{"formula": "HfWO4", "sg": "Pc", "case": "+1.2% shear strain between [001] and [010]", "xc": "PBE", "DOS within ~0.4 eV of E_F [states/eV per atom]": 0.336}